crystal	space group	functional	remark	result	lab value
Zr4PdZn	Cmmm	GGA-PBE	-	formation energy -0.34 eV per atom	-
cubic BiF3	-	G₀W₀@r2SCAN (with r2SCAN's spin-orbit coupling added)	-	calculated least direct gap by G0W0 with spin-orbit coupling 5.69 eV; calculated excess of the least direct gap over the band gap by G0W0 with spin-orbit coupling 0.08 eV	-
Na2S2O8	No. 2	r²SCAN	without LO-TO splitting	highest zone-center phonon frequency 1292 cm⁻¹	-
In3SbTe2	No. 139	r2SCAN+rVV10, for the best-conducting or the mean polarisation	above a zero of ε1 at 1.42 eV that is too damped to count	energy of the lowest plasmon for the best-conducting or the mean polarisation 14.03 eV	-
LiSCN	R3m	HSE	without LO-TO splitting	highest zone-center phonon frequency 2148 cm⁻¹	-
AlK3F6	No. 148	r²SCAN	-	formation energy -3.43 eV per atom	AlK3F6 (tetragonal, I41/a): formation enthalpy -3326.3 kJ/mol (298 K)
SnAgMgLi	No. 216	r²SCAN	-	share of sunlight that a flat surface absorbs 43 %; plasmonic quality −ε1/ε2 at 250 nm 1.83; reflectance at 250 nm 72 %; transmittance of daylight through a film 10 nm thick 8 %; contrast of the reflectance between polarisations at 250 nm 0 points; ratio of the second-greatest to the greatest of the three principal plasma energies 1	-
TlNaS	No. 129	HSE06, of the electrons alone, at long wavelengths	-	refractive index 2.525; birefringence 0.149	-
SnAs2Te3I2	No. 166	an independent-particle absorption spectrum (r2SCAN+rVV10, shifted to HSE06's gap)	-	limiting solar efficiency of a film 100 nm thick 23.9 %; birefringence at 589 nm 1.345; refractive index at 589 nm 5.54; calculated height of the onset of absorption above the band gap 0.09 eV	-
rock-salt YN	Fm-3m	HSE	-	net magnetic moment 0.00 μB per atom	-
Ga2O3	No. 36	r²SCAN	-	net magnetic moment 0.00 μB per atom	-
AlTi2B2	No. 65	r²SCAN	-	volume 11.3 Å³ per atom	-
SnCuCl3	No. 161	HSE	-	calculated least direct gap 3.54 eV	-
Na3(SeO3)F	R3m	r²SCAN	-	electronic permittivity 2.33; lowest optical vibration at Γ 123 cm⁻¹; highest vibration at Γ, with the longitudinal shift 835 cm⁻¹; mean frequency of the polar vibrations 197 cm⁻¹	-
BiNaK2	No. 225	HSE	-	calculated band gap 0.17 eV	-
LiMnSb	P4/nmm	r²SCAN	-	density 4.84 g/cm³; energy above competing phases -77 meV/atom; cohesive energy 2.97 eV/atom	-
Ni2BaP4	No. 71	r2SCAN, for the best-conducting or the mean polarisation	-	energy of the lowest plasmon for the best-conducting or the mean polarisation 14.18 eV	-
CdCaO2	No. 123	r²SCAN	-	net magnetic moment 0.00 μB per atom	-
Li2ZnGe	F-43m	r²SCAN	-	density 4.45 g/cm³; energy above competing phases 25 meV/atom; cohesive energy 2.49 eV/atom	Li2ZnGe (low-temperature β, Li2ZnSi type, P-3m1): density 3.77 g/cm³ (X-ray density, X-ray diffraction)
Li2ZnSe2	R3m	r²SCAN	-	time between a hot electron's emissions of polar phonons 15.2 fs; cooling rate of a hot electron by polar phonons 2.084 eV/ps; mass of a hot electron 0.204 mₑ; time between a hot hole's emissions of polar phonons 6.6 fs; cooling rate of a hot hole by polar phonons 4.813 eV/ps; mass of a hot hole 1.105 mₑ	-
PtRb2Cl4F2	No. 139	r2SCAN+rVV10	-	net magnetic moment 0.00 μB per atom	-
PtK2	No. 225	r2SCAN+rVV10	-	formation energy 0.04 eV per atom	-
MgS2	P-421m	time-dependent LDA	-	main peak of electron energy loss by TDDFT 18.6 eV	-
Sb2SI	No. 166	rev-vdW-DF2	-	formation energy -0.20 eV per atom	-
c-Na3PS4	-	r2SCAN+rVV10, averaged at 300 K	-	mean hole mass 1.29 mₑ	-
SnEu2Cl6	No. 189	r2SCAN+rVV10	-	quadrupole splitting of ¹¹⁹Sn 0.31 mm/s	-
MoCoP2	P63/mmc	r²SCAN	-	phonon-limited resistivity at 300 K along the best direction in r2SCAN 22.42 μΩ cm	-
ThSe	P63/mmc	r²SCAN	-	formation energy -1.67 eV per atom	-
TiNbRe2	Fm-3m	r²SCAN	-	volume 15.6 Å³ per atom	-
ReZrNaH6	No. 216	at 0 K, r2SCAN	-	largest clamped Pockels coefficient r 15.43 pm/V; largest clamped n³r 374.2 pm/V; clamped n³r over the permittivity along the field in the best direction 17.75 pm/V	-
ThTeSeI2	No. 12	HSE	-	calculated band gap 2.01 eV	-
Rh2LaSi2	No. 139	r2SCAN+rVV10	-	formation energy -1.13 eV per atom	-